Computed values

With r2SCAN, we obtain for orthorhombic Y₂RhIrGe₂ [#26] a second-order elastic constant C44 of 67.2 GPa, a second-order elastic constant C55 of 71.6 GPa and a second-order elastic constant C66 of 85.8 GPa. With r2SCAN+rVV10, we obtain for tetragonal tungsten dioxydiiodide (WO₂I₂) [#123] a N(E_F) of 0.17 per eV per atom. Calculations on tetragonal Sc₆C₂Bi₃ [#139] with r2SCAN yield a (ρλ)_max (worst transport axis) of 176 ×10⁻¹⁶ Ω m². Calculations on orthorhombic Ca₂PdSn₆ [#38] with r2SCAN (remark: metallic, and in good metals electrons carry most of the heat) yield a Pugh's ratio B/G of 1.95, a longitudinal elastic wave velocity (v_l) of 3.64 km/s, a transverse sound velocity of 2.01 km/s, a Debye-averaged speed of sound of 2.24 km/s, a Θ_D of 222 K and an amorphous limit of the lattice thermal conductivity of 0.47 W/(m·K). With r2SCAN, we obtain for rhombohedral Ba₆IrPt₂ [#148] an unscreened free-carrier plasma energy ħω_p of 1.86 eV, a lowest principal unscreened plasma frequency of 1.74 eV, a lowest plasmon energy of 6.51 eV, a solar-weighted absorptance of an optically thick sample of 59 %, a daylight transmittance of a 10 nm film of 48 % and a width of the energy range where the principal components of Re ε differ in sign of 0.00 eV. Calculations on tetragonal KMnBi [#129] with r2SCAN+rVV10 yield a calculated E_g of 0.9 eV. With r2SCAN+rVV10, we obtain for triclinic C₁₆H₁₄N₄O₅ [#2] an average volume per atom of 10 Å³/atom. Calculations on monoclinic KNa₂TlCl₄ [#10] with r2SCAN+rVV10 shifted to the HSE06 gap yield a threshold energy for direct absorption of 1 per micrometer of 4.86 eV, a calculated absorption onset relative to the band gap of 0.36 eV, a threshold energy for direct absorption of 10 per micrometer of 5.22 eV, a linear absorption coefficient (direct transitions, 589 nm) of 0.00 per μm and an ideal PCE at 0.5 μm absorber thickness (direct transitions only) of 0.0 %. Calculations on trigonal HgRu₂O₆ [#162] with r2SCAN yield a 5d-projected electron count per Hg site in the occupied bands of 9.9, a VBM-referenced center of mass of the occupied Hg 5d partial DOS of -5.67 eV, a 4d-projected electron count per Ru site in the occupied bands of 5.6, a VBM-referenced center of mass of the occupied Ru 4d partial DOS of -4.53 eV, a 2p-projected electron count per O site in the occupied bands of 4.8 and a VBM-referenced center of mass of the occupied O 2p partial DOS of -3.95 eV. With r2SCAN, we obtain for CsSbBrF3 [P-1] a modulus of rigidity of 7.0 GPa, a Young modulus of 18.2 GPa, a Poisson's coefficient ν of 0.30, a ρ of 4.35 g/cm^3, a B of 14.9 GPa and an elastic anisotropy index Aᵁ of 0.61. Calculations on monoclinic HgC₄N₃H₅Cl₂ [#11] with r2SCAN+rVV10 yield a second-order elastic constant C11 of 27.1 GPa, a second-order elastic constant C12 of 8.5 GPa, a second-order elastic constant C13 of 11.0 GPa, a second-order elastic constant C22 of 38.3 GPa, a second-order elastic constant C23 of 11.1 GPa and a second-order elastic constant C33 of 29.5 GPa. With r2SCAN, we obtain for Er3Pd20P6 [Fm-3m] a nearest-neighbour bond length d(Pd–P) of 2.37 angstrom and a nearest-neighbour bond length d(Er–Pd) of 2.82 angstrom. With r2SCAN+U, we obtain for monoclinic Li₃Fe₂Cl₈ [#12] a mean atoms-in-molecules (AIM) charge on Li of 0.92 e, a mean atoms-in-molecules (AIM) charge on Fe of 1.51 e and a mean atoms-in-molecules (AIM) charge on Cl of -0.72 e. With r2SCAN, we obtain for hexagonal SrPt₆Ga₄ [#187] a bulk modulus B of 165 GPa. Calculations on LaScMg4 [F-43m] with r2SCAN yield an average volume per atom of 26 Å³/atom. With r2SCAN+rVV10, we obtain for tetragonal ordered InBr₀.₂Cl₀.₈ [#87] a modulus of the chlorine nuclear quadrupole coupling e²Qq/h of 4.32 MHz and a position of the highest-frequency peak in the chlorine NQR spectrum of 2.42 MHz. Calculations on tetragonal Na₂Mn₂O₃ [#96] with r2SCAN+U yield an E above hull of 0.0 meV/atom and a ρ of 3.59 g/cm^3. With r2SCAN, we obtain for cubic ZrCo₄Zn [#216] a volume-normalized absorption cross section of a small nanosphere in water (400–700 nm) of 14 μm²/μm³ and a volume-normalized absorption cross section of a small nanosphere in water (700–1350 nm) of 4.5 μm²/μm³. With r2SCAN, we obtain for hexagonal Ti₆CoSn₂ [#189] a 5p-projected electron count per Sn site in the occupied bands of 3.2 and a normalized first moment of the occupied Sn 5p projected density of states about E_F of -3.04 eV. Calculations on monoclinic Sc₂Zr₄Al₃N₃ [#15] with r2SCAN yield a 3d-projected electron count per Sc site in the occupied bands of 1.7, a normalized first moment of the occupied Sc 3d projected density of states about E_F of -2.36 eV, a 4d-projected electron count per Zr site in the occupied bands of 2.8, a normalized first moment of the occupied Zr 4d projected density of states about E_F of -2.64 eV, a 3p-projected electron count per Al site in the occupied bands of 2.3 and a normalized first moment of the occupied Al 3p projected density of states about E_F of -2.25 eV. With r2SCAN, we obtain for monoclinic LaMg₃Ge₂ [#12] a N(E_F) of 0.41 per eV per atom. Calculations on monoclinic Sc₂MnSn₂ [#12] with r2SCAN yield a magnitude of m_s(Mn) with SOC of 3.72 Bohr magnetons. With r2SCAN, we obtain for BaPd12B6 [R-3m] an ε_2^inter(0.5 eV) of 63, an ε_2^inter(0.75 eV) of 39, an ε_2^inter(1 eV) of 35, an ε_2^inter(1.25 eV) of 30, an ε_2^inter(1.5 eV) of 26 and an ε_2^inter(2 eV) of 17. Calculations on tetragonal Mn₂RuSn [#119] with r2SCAN yield a m(Ru) of 0.04 Bohr magnetons.